DFT results

compound	symmetry	system	method	remark	²⁹Si HFC A_xx (principal value of smallest magnitude) [MHz]	²⁹Si hyperfine parameter A_2 (principal values ordered by magnitude) [MHz]	largest-magnitude principal value of the ²⁹Si hyperfine tensor [MHz]
diamond cubic Si	Fd-3m	interstitial Hf, charge +1, spin 3/2, about Td symmetry, nucleus: Si with 4 Si at 2.35 to 2.36 Å, 6.1 Å from the atom with the most spin, mean of 24 alike	HSE06	the isotropic part lacks core polarization	-2.26	-2.41	-3.16